First-principles data

compound & symmetry & method & result & lab value \\
\hline
ordered Sr$_{0.5}$Ca$_{0.5}$Cu & Amm2, orthorhombic & r²SCAN & energy of formation -0.06 eV per atom & - \\
K$_{2}$NiO$_{3}$ & C2/c, monoclinic & r²SCAN & theoretical least direct gap 1.02 eV & - \\
LaAcCl$_{6}$ & P-1, triclinic & HSE & theoretical band gap 5.96 eV & - \\
Ir3Ge7-type trimolybdenum heptaantimonide & - & r2SCAN+D4 & volume 22.0 Å³ per atom & - \\
Fr$_{2}$CsScBr$_{6}$ & Fm-3m, cubic & r2SCAN+rVV10 & net moment 0.00 μB per atom & - \\
H30Si14C6O25 & P321 & r2SCAN+rVV10 & net moment 0.00 μB per atom & - \\
Rb$_{3}$CdInCl$_{6}$ & R-3c, rhombohedral & G0W0@r2SCAN & theoretical excess of the least direct gap over the band gap by G0W0, before the exciton 0.07 eV & - \\
CsCu$_{2}$IBr$_{2}$ & Cmcm, orthorhombic & r2SCAN+rVV10 & energy of formation -0.88 eV per atom & - \\
Ag$_{3}$FeSc$_{3}$RhO$_{9}$ & P3m1, trigonal & r2SCAN+U & energy of formation -2.20 eV per atom & - \\
BaO2 & P63/mmc & r²SCAN & density 4.75 g/cm³; energy above competing phases 65 meV/atom; cohesive energy 4.59 eV/atom & BaO2 (tetragonal, I4/mmm): density 5.43 g/cm³ \\
calcium silicon nitride & P4$_{1}$2$_{1}$2, tetragonal & HSE & energy of formation -1.28 eV per atom & - \\
MnH2BO3(OH) & P21 & GGA-PBE & energy of formation -1.49 eV per atom & - \\